Simulation summary

Crystal	Symmetry	Theory	Remark	Enthalpy of mixing ΔH_mix from the P-42m end members Cu2CrS4 and Co2CrS4 [meV per atom]
orthorhombic Co1 Cr1 Cu1 S4	P222	LDA+SOC	doubtful: it includes the strain energy of another functional's geometry	33.61